Simulation summary

wurtzite gallium nitride [P6$_3$mc, hexagonal], calcium at the gallium position next to indium at the gallium position (Ca$_{\mathrm{Ga}}$–In$_{\mathrm{Ga}}$), charge +1, spin 1, about Cs symmetry, nucleus: Ga with 4 N at 1.91 to 1.99 Å, 1.99 Å from the atom with the most spin, mean of 2 alike; DD-PBE0 on HSE06 geometries; ⁶⁹Ga nuclear quadrupole coupling eQV_zz/h: 24.4 MHz; spin density integrated over the atom's Voronoi cell: -0.004 electrons